Calculated properties

Task: estimate the r²SCAN+rVV10 result for rhombohedral AuBiS2 (R-3m, No. 166).
Answer: density 9.12 g/cm³, energy above competing phases 202 meV/atom and cohesive energy 3.23 eV/atom